First-principles data

| crystal | symmetry | case | functional | remark | result |
|---|---|---|---|---|---|
| ScTiSnN | P6₃mc | neutral vacant N site (Va_{N}), 32-atom cell, from the pure elements | DFT (r2SCAN) | - | defect formation energy 4.73 eV |
| NaO₃ (010) | Imm2 | 8.1 Å film | DFT (r2SCAN) | - | surface energy 0.61 J/m2 |
| Ta₃TiV₂C₆ | P3m1 | Si substituting for C (Si_{C}) (site 2 of 6), 1 in 24 | PET-OMAD-S (machine-learned potential) | - | substitution energy 3.55 eV |
| ordered BaGa₁.₅Al₀.₅ | Fmmm | La substituting for Ba (La_{Ba}) (next to 4 Al and 8 Ga), 1 in 8 | hybrid DFT (HSE06) | - | substitution energy -0.50 eV |
| Ag₂GeTe₃ (010) | Cmc2₁ | 11.4 Å film | hybrid DFT (HSE06) | - | surface energy 0.16 J/m2 |
| Zr₂PtNiGe₄ | Pm | Ga substituting for Ge (Ga_{Ge}) (next to 2 Ni and 1 Pt), 1 in 16 | hybrid DFT (HSE06) | doubtful: it includes the strain energy of another functional's geometry | substitution energy -0.27 eV |
| BeCd4Te5 | Imm2 | (100) surface, 8.9 Å film | SevenNet-l3i5 (machine-learned potential) | - | surface energy 0.16 J/m2 |
| CoNiCu3 | Cm | - | hybrid DFT (HSE06) | - | net moment 0.58 μB/atom |
| Y₄HfN₅ | I4/m | - | DFT (PBEsol) | - | bulk modulus 191 GPa |
| AcAt3 | P63/m | (0001) surface, 4.9 Å film | DFT (r2SCAN) | - | electron affinity 2.98 eV |
| LaAuAsH (112̄0) | P3m1 | 8.7 Å film | DFT (r2SCAN) | - | computed band gap 0.91 eV |
| Bi2Sb2Te3Se3 | - | sheet | PBEsol+D3 | - | electron affinity 4.74 eV |
| SiTe | P3̄m1 | two-dimensional structure, 4 layers | hybrid DFT (HSE06) | - | density of states within about 0.2 eV of the Fermi level 0.082 states/eV per atom |
| Pd₃Se₂ | Cmcm | S substituting for Se (S_{Se}) (8-fold site), 1 in 12 | hybrid DFT (HSE06) | - | density of states within about 0.4 eV of the Fermi level 0.456 states/eV per atom |
| Y₄Au₃Zn | P4/mmm | neutral Au-on-Zn antisite (Au_{Zn}), 32-atom cell, from the pure elements | hybrid DFT (HSE06) | doubtful: it includes the strain energy of another functional's geometry | defect formation energy -0.87 eV |
| Ag₃PtAu₄Al₈ | P1 | - | DFT (r2SCAN) | - | mean distance from Pt to its 11 nearest neighbours 2.835 Å |